Calculated properties

formula	case	theory	semilocal electron affinity χ = E_vac − EC [eV]	semilocal ionization energy [eV]
wurtz-stannite AgCd2GaS4	(110) face	r2SCAN+rVV10	4.53	6.10